Simulation summary

compound  space group  case  theory  remark  result
2H-molybdenum ditelluride  No. 194  tantalum at an interstitial site (Ta_i)  DD-RSH-CAM  -  nearest-neighbor Ta-Mo distance (charge state +1) 2.62 Å; nearest-neighbor Ta-Mo distance (charge state 0) 2.62 Å; nearest-neighbor Ta-Mo distance (charge state -1) 2.62 Å
HBr attack on an In(OH)2(H2O)-SbH2 cluster representing InSb with In–Sb bond rupture in aqueous medium  -  3 further explicit waters, etchant at 1 mol/L, its parts already together, a path on which the metal first binds the new group  LC-ωPBE-D3(BJ)/SMD//B3LYP-D4  this method missed its lab check; the metal has fewer neighbors than in many solids, so may react far more easily than its film; the metal may hold too few waters; ωB97M-V's barriers on metals are below measured ones  maximum Gibbs energy rise from the reactants or any minimum to a later transition state at 25 °C 117.1 kJ mol⁻¹; log10 of the reaction rate per bond in 1/s from the Eyring equation at 25 °C with the preassociated etchant complex at 1 M -7.7
isolated In adatom at the A-type step (square microfacet) of Cu(111)  -  -  transition-state theory on PBEsol with r2SCAN+rVV10's prefactor  the same calculation in r2SCAN+rVV10 missed its lab check on barriers; the prefactor is assumed, and may be tenfold off  per-path rate constant for interlayer exchange down the step at 25 °C 110000 s⁻¹; per-path rate constant for interlayer exchange down the step at 100 °C 2.7e+06 s⁻¹; per-path rate constant for interlayer exchange down the step at 250 °C 1e+08 s⁻¹; per-path rate constant for interlayer exchange down the step at 400 °C 7.7e+08 s⁻¹
monoclinic hafnium oxide  -  lead atom occupying a hafnium lattice site (PbHf), charge +1, spin 1/2, about C1 symmetry, nucleus: Hf with 7 O at 2.04 to 2.21 Å, 2.14 Å from the atom with the most spin  PBEsol on HSE06 geometries  the isotropic part lacks core polarization  ¹⁷⁷Hf isotropic hyperfine parameter a_iso -11.3 MHz; ¹⁷⁷Hf dipolar HFC A_dip (A∥ = A_iso + 2A_dip) -0.34 MHz
intermediate in the aqueous cleavage of the Si-Si bond of Si(SiH3)2F-SiH3 (a cluster model of silicon) by acid hydrolysis with H3O⁺  -  3 further explicit waters, etchant at 1 mol/L, associative path; at this point: adduct  B3LYP-D4/C-PCM  a structure keeps a stray imaginary mode  Si-Si bond distance (bond to the leaving group) 2.346 Å; new Si–O bond length 2.051 Å; new bond–leaving group bond angle 90 deg
Rh(hfac)(CO)2* → Rh(hfac)(CO)* + CO* on Rh(211) with 5.6 Al atoms nm⁻² preadsorbed  -  1.78 nm² cell, hfac: hexafluoroacetylacetonate  harmonic transition-state theory on rev-vdW-DF2  this method missed its lab check on clean surfaces' barriers; may be too fast, as any rise to the separated fragments isn't counted  base-10 logarithm of the reactive sticking coefficient at 300 °C 0.0
Rh interstitial defect in hydrogenated amorphous silicon nitride with excess Si (SiN:H, 13 at.% H)  -  mean over cells' lowest sites  PBEsol on r2SCAN geometries  not checked against measurements; the glass is a bond-switching model; a charge between them is left out, as it didn't stay on the guest; inside a band  transition level (3+/+) above Ev -0.43 eV
MgO (magnesium oxide)  -  nitrogen atom occupying an oxygen lattice site paired with the oxygen vacancy (NO–VO), charge +2, spin 1/2, about C2 symmetry, nucleus: O with 6 Mg at 2.09 to 2.12 Å, 3.02 Å from the atom with the most spin, mean of 2 alike  hybrid DFT (HSE06)  -  integrated p spin density inside the atomic PAW sphere 0.015 electrons